According to PBEsol, LaRuFe2O6 (R3) has a N(E) within ~0.2 eV of E$_{F}$ of 0.513 states/eV per atom, a spin polarization around the Fermi energy of -77.10 % and a largest single-site spin moment (m$_{max}$) of 3.466 μ_B.

At the PBE level, silver bismuth tetraiodide (Imma, No. 74) (+3% shear, axes [100] and [001]) (remark: doubtful) shows a direction-averaged hole mass m$_{h}$ (harmonic mean) of 1.285 m_0.

At the PET-MAD-S 1.6 (machine-learned potential) level, Y$_{2}$InGaO$_{6}$ (R3, No. 146) shows an average volume per atom of 12.8 Å³ per atom.

At the PET-MAD-S 1.6 (machine-learned potential) level, Cs2HfWCl6 (P-3m1) shows an isotropic shear modulus μ (Hill approximation) of 14.27 GPa, a polycrystalline Young's modulus (Hill) of 35.81 GPa, an elastic constant C$_{11}$ of 28.86 GPa, an elastic constant C$_{12}$ of 12.40 GPa, an elastic constant C$_{13}$ of 19.42 GPa and an elastic constant C$_{33}$ of 92.89 GPa.

According to rev-vdW-DF2, titanium dioxide (P3$_{2}$21, No. 154) (+1.6% (0001) biaxial strain) has a wavenumber of the lowest-lying optical phonon at the Brillouin zone centre (negative if imaginary) of -65.91 cm⁻¹.

At the PBE level, Y$_{2}$GaSn$_{2}$As (Amm2, No. 38) (uniaxially strained by -1.6% along [100]) shows a N(E) within ~0.2 eV of E$_{F}$ of 0.386 states/eV per atom and an applied uniaxial stress (σ > 0 for tension) of -1.739 GPa.

At the LDA level, SnZnTe2 (R-3m) shows a formation enthalpy of -0.19 eV atom⁻¹.

At the SevenNet-0 (machine-learned potential) level, Ti$_{3}$VO$_{8}$ (C2/m, No. 12) (uniaxially strained by +1.5% along [010]) shows an average volume per atom of 10.6 Å³ per atom.